compound & space group & system & method & least direct gap by G0W0 from r2SCAN [eV] & excess of the least direct gap over the band gap by G0W0 from r2SCAN [eV] \\
\hline
Ba2 Rh1 Se6 Ta1 & P-3m1 & start: r²SCAN & G₀W₀@r2SCAN & 1.19 & 0.00 \\
Li2TiO3 & Fddd & - & G₀W₀@r2SCAN & 5.21 & 0.00 \\